Simulation summary

Crystal & Space group & System & Theory & Remark & Result \\
\hline
Sr$_{2}$Zn$_{3}$O$_{5}$ & - & (010) film, about 8 Å thick (on the ordered crystal's own axes), with Mg for the outermost Zn & vdW-DF3-opt1 & - & calculated electronic band gap 1.8 eV \\
CoNi3Ge4 & Pm & neutral Co vacancy, 32-atom cell, from the pure elements & PET-OMat-S (machine-learned potential) & - & formation energy 1.0 eV \\
Sc$_{3}$AgIn$_{2}$ & P$\bar{3}$m1, #164 & (10$\bar{1}$0) face, 12.8 Å film & GGA-PBEsol & - & calculated electronic band gap 0.0 eV \\
MgAlGaO$_{4}$ & Imma, #74 & - & r2SCAN meta-GGA & - & bulk elastic modulus 195 GPa \\
Co$_{5}$Si$_{3}$ & Cmmm, #65 & - & DFT-LDA & doubtful & volume 10 Å3/atom \\
IrSbTe & P2$_{1}$3, #198 & (001) face, 12.8 Å film & HSE06 hybrid DFT & - & electron affinity 4.3 eV \\
NiAuTe$_{4}$ & P2/m, #10 & - & PBEsol+DMFT & - & max. long-lived d moment (PM state) 0.149 Bohr magnetons; max. instantaneous d moment 1.029 Bohr magnetons \\
Sn$_{5}$Ge$_{3}$Si$_{4}$ & P3m1, #156 & neutral point defect $\mathrm{Vac_{Si}}$ (site 1 of 4), 36-atom cell, from the pure elements & LAK & doubtful: it includes the strain energy of another functional's geometry & formation energy 0.1 eV \\